Simulation summary

At the r2SCAN level, Co2 N1 Nb4 [Fd-3m] (remark: metallic, and in good metals electrons carry most of the heat) shows a K/G of 2.24, a longitudinal wave velocity of 6.55 km/s, a transverse sound velocity of 3.47 km/s, a Debye-averaged speed of sound of 3.88 km/s, a Debye temperature θD of 479 K and a κph,min of 1.3 W/mK.
According to r2SCAN, Al3 Ca1 Ge2 Mg2 Pt1 [Amm2] (remark: metallic, and in good metals electrons carry most of the heat) has a K/G of 1.56, a longitudinal wave velocity of 5.50 km/s, a transverse sound velocity of 3.23 km/s, a Debye-averaged speed of sound of 3.58 km/s, a Debye temperature θD of 404 K and a κph,min of 0.96 W/mK.